HSE06 run on Ge, Ga_{Ge}-v_{Ge} complex, at the measured lattice, charge 0, spin 1/2, about Cs symmetry, nucleus: Ge with 4 Ge at 2.45 to 2.46 Å, 4.15 Å from the atom with the most spin, mean of 2 alike (remark: sensitive to the k-mesh; rough, as it's sensitive to the k-mesh; the isotropic part lacks core polarization) finished: principal ⁷³Ge hyperfine value (smallest in size) = -11.5 MHz, principal ⁷³Ge hyperfine value (middle in size) = -11.9 MHz, principal ⁷³Ge hyperfine value (largest in size) = -17.7 MHz
HSE06 run on cubic Y2O3, Ge_{Y}-H_{i} complex, charge +1, spin 1/2, on the Y site with 6 O at a mean 2.28 Å, about C1 symmetry, nucleus: Ge with 3 O at 1.81 to 1.85 Å, part of the defect and with the most spin (remark: this charge is never the stable one; the isotropic part lacks core polarization) finished: principal ⁷³Ge hyperfine value (smallest in size) = -588 MHz, principal ⁷³Ge hyperfine value (middle in size) = -589 MHz, principal ⁷³Ge hyperfine value (largest in size) = -643 MHz